Calculated properties

Sr$_3$Ga$_3$Ge$_2$SbO$_{14}$ (P321, #150) / HSE / computed minimum vertical gap between the valence and conduction bands: 5.16 eV / computed band-gap energy (incl. SOC): 5.04 eV